ordered CuIn0.5Al0.5S2 in I-42m, #121, Sn(In) defect by HSE => transition level above valence band (+1/0) 1.10 eV, transition level below conduction band (+1/0) 0.66 eV, transition level above valence band (0/-1) 1.36 eV, transition level below conduction band (0/-1) 0.40 eV
ordered In0.75Al0.25N in Cm, #8, Si(Al) defect by r2SCAN with HSE06 band edges => transition level above valence band (+1/0) 1.40 eV, transition level below conduction band (+1/0) 0.01 eV
PbUO2(SeO3)2 in Pmc21, #26, V(O) defect, direct coordinates 0.35 0.35 0.61, Wyckoff symbol 4c by r2SCAN with HSE06 band edges (remark: further charges may be stable) => transition level above valence band (+2/0) 1.88 eV, transition level below conduction band (+2/0) 1.67 eV
HfSiO4 in I41/amd, Al on Si's site by PBE0 => transition level above valence band (+1/0) 0.58 eV, transition level above valence band (0/-1) 1.03 eV
forsterite (Mg2SiO4) in Pnma, interstitial Si by r2SCAN with HSE06 band edges (remark: further charges may be stable) => transition level above valence band (+4/+3) 3.01 eV, transition level below conduction band (+4/+3) 3.69 eV, transition level above valence band (+3/+2) 3.09 eV, transition level below conduction band (+3/+2) 3.61 eV, transition level above valence band (+2/+1) 4.79 eV, transition level below conduction band (+2/+1) 1.91 eV
α-quartz silicon dioxide in P3221, #154, nearest-neighbor H(i)–C(O) pair by HSE (remark: the host may rearrange around C_O–H_i(-3); C_O–H_i(-3) may not be converged; at or just beyond a band edge in HSE06) => transition level above valence band (-1/-3) 8.12 eV, transition level below conduction band (-1/-3) -0.34 eV
Ca2ZrTiSi2O10 in P-1, Si vacancy by r2SCAN with HSE06 band edges (remark: further charges may be stable) => transition level above valence band (+4/+3) 0.52 eV, transition level below conduction band (+4/+3) 4.50 eV, transition level above valence band (+3/+1) 1.76 eV, transition level below conduction band (+3/+1) 3.25 eV, transition level above valence band (+1/0) 1.85 eV, transition level below conduction band (+1/0) 3.16 eV
Bi3SbO7 in P-1, #2, Cl(O) defect, 2i site at (0.47, 0.38, 0.18) by r2SCAN with HSE06 band edges => transition level above valence band (+1/-1) 2.57 eV, transition level below conduction band (+1/-1) 0.96 eV
MgInAlTe4 in I-4, #82, V(In) defect by r2SCAN+rVV10 with HSE06 band edges (remark: further charges may be stable) => transition level above valence band (-2/-3) 1.80 eV, transition level below conduction band (-2/-3) 0.38 eV
Cu2HgGeTe2Se2 in C2, #5, N(Se) defect by HSE => transition level above valence band (0/-1) 0.06 eV, transition level below conduction band (0/-1) 0.36 eV
tetragonal bismuthyl chloride in P4/nmm, #129, Pb(Bi) defect by HSE (remark: further charges may be stable) => transition level above valence band (+1/-1) 0.83 eV, transition level below conduction band (+1/-1) 2.75 eV
ordered Hg0.5Cd0.5O in C2/m, #12, Hg(i) defect by HSE (remark: further charges may be stable; The perfect crystal gains by a distortion that a defect or a carrier set off in another calculation, so it is probably unstable at 0 K, and these numbers are for the undistorted form) => transition level above valence band (+2/0) 1.38 eV, transition level below conduction band (+2/0) 0.61 eV
BiGaTeO6 in P312, Pb on Bi's site by DD-RSH-CAM => transition level above valence band (+1/0) 1.09 eV, transition level below conduction band (+1/0) 3.34 eV, transition level above valence band (0/-1) 1.26 eV, transition level below conduction band (0/-1) 3.17 eV
RbCu2VS4 in Ama2, Ba on Rb's site by r2SCAN with HSE06 band edges (remark: further charges may be stable) => transition level above valence band (+1/0) 1.51 eV, transition level below conduction band (+1/0) 0.63 eV
BaAu2SnS4 in C2221, #20, N(S) defect, direct coordinates 0.22 0.32 0.01, Wyckoff symbol 8c by HSE (remark: further charges may be stable) => transition level above valence band (0/-1) 0.23 eV, transition level below conduction band (0/-1) 1.24 eV
La2YRhO6 in P21/c, O vacancy, site 4e at 0.15 0.04 0.26 by DD-RSH-CAM (remark: further charges may be stable) => transition level above valence band (+2/+1) 1.39 eV, transition level below conduction band (+2/+1) 3.56 eV, transition level above valence band (+1/0) 2.27 eV, transition level below conduction band (+1/0) 2.67 eV
BiSb3Te6 in R-3m, #166, Te(Sb) defect by r2SCAN+rVV10 with HSE06 band edges (remark: further charges may be stable) => transition level above valence band (+1/-1) 0.37 eV, transition level below conduction band (+1/-1) 0.15 eV
CdZnSe2 in I-42d, interstitial H by HSE => transition level above valence band (+1/-1) 1.69 eV, transition level below conduction band (+1/-1) 0.21 eV
SrGaTaO5 in C2/c, N on O's site, site 8f at 0.1 0.2 0.6 by DD-RSH-CAM => transition level above valence band (+3/+2) 2.20 eV, transition level below conduction band (+3/+2) 4.61 eV, transition level above valence band (0/-1) 3.16 eV, transition level below conduction band (0/-1) 3.65 eV
NdB3O6 in C2/c, Si on B's site, site 8f at 0.23 0.43 0.08 by DD-RSH-CAM (remark: 4f levels left out) => transition level above valence band (+1/-1) 6.32 eV, transition level below conduction band (+1/-1) 3.26 eV
6H-zinc(II) sulfide, H(i) defect by HSE => transition level above valence band (+1/-1) 2.23 eV, transition level below conduction band (+1/-1) 1.16 eV
Ca2(Se2O5)(SeO3) in P-1, #2, Li(Ca) defect, 2i site at (0.21, 0.34, 0.04) by r2SCAN with HSE06 band edges => transition level above valence band (0/-1) 1.44 eV, transition level below conduction band (0/-1) 3.48 eV
α-cristobalite germanium oxide, Ge(i) defect by r2SCAN with HSE06 band edges (remark: further charges may be stable) => transition level above valence band (+4/+2) 0.62 eV, transition level below conduction band (+4/+2) 4.83 eV, transition level above valence band (+2/0) 3.92 eV, transition level below conduction band (+2/0) 1.53 eV
Mg3ZnO4 in Pm-3m, interstitial O by r2SCAN with HSE06 band edges (remark: further charges may be stable) => transition level above valence band (0/-2) 3.71 eV, transition level below conduction band (0/-2) 0.49 eV
beta-Ga2O3 in C2/m, Pb on Ga's site, site 4i at 0.34 0 0.19 by r2SCAN with HSE06 band edges => transition level above valence band (0/-1) 3.38 eV, transition level below conduction band (0/-1) 0.80 eV
TlAlGeS3 in P21/m, As on Ge's site by r2SCAN with HSE06 band edges => transition level above valence band (+1/-1) 0.54 eV, transition level below conduction band (+1/-1) 0.57 eV
strontium gallate in P21/c, #14, Mg(Ga) defect, at (0.3, 0.59, 0.89) on a 4e lattice site by r2SCAN with HSE06 band edges (remark: further charges may be stable) => transition level above valence band (0/-1) 1.47 eV, transition level below conduction band (0/-1) 3.46 eV
hafnium trisulphide in P21/m, #11, F(S) defect, at (0.74, 0.25, 0.45) on a 2e lattice site by DD-RSH-CAM (remark: further charges may be stable) => transition level above valence band (+1/0) 2.15 eV, transition level below conduction band (+1/0) 0.10 eV
MgGa2Se2S2 in R-3m, S vacancy by r2SCAN+rVV10 with HSE06 band edges (remark: further charges may be stable) => transition level above valence band (+2/+1) 0.81 eV, transition level below conduction band (+2/+1) 1.57 eV, transition level above valence band (+1/0) 0.85 eV, transition level below conduction band (+1/0) 1.53 eV
antifluorite dimagnesium germanide in Fm-3m, #225, B(Ge) defect by HSE => transition level above valence band (0/-1) 0.02 eV, transition level below conduction band (0/-1) 0.49 eV
aluminium nitride, nearest-neighbor N(i)–H(i) pair by r²SCAN => transition level above valence band (+2/+1) -0.09 eV, transition level above valence band (+1/0) 1.37 eV, transition level above valence band (0/-2) 3.77 eV
Ca3(PO4)2 in R-3m, interstitial H by r2SCAN with HSE06 band edges => transition level above valence band (+1/-1) 4.62 eV, transition level below conduction band (+1/-1) 2.87 eV